Simulation summary

## a-In–Ga–Zn–O with cation ratio In:Ga:Zn = 1:4:1, O atom (bonded to 3 Ga; 3.41 Å from the defect) at interstitial H (charge +1; as a hydroxyl; nearest metals Ga at 2.3 Å, Ga at 2.4 Å, Ga at 2.7 Å, Ga at 3.0 Å and Ga at 3.0 Å)
DFT-r2SCAN results
remark: such values missed their lab check; a learned potential made the glass
quadrupole coupling C_Q of ¹⁷O: 6.42 MHz
field-gradient asymmetry η: 0.17

## m-HfO2, Sr-on-Hf substitution adjacent to a Ta-on-Hf substitution, charge -2, spin 1/2, about C1 symmetry, nucleus: Hf with 7 O at 2.07 to 2.26 Å, 3.41 Å from the atom with the most spin
DFT-HSE06 results
remark: hardly checked against measurements for such a metal; the isotropic part lacks core polarization
isotropic ¹⁷⁷Hf hyperfine coupling a: 8.02 MHz
axial ¹⁷⁷Hf hyperfine coupling b (A∥ = a + 2b): 0.29 MHz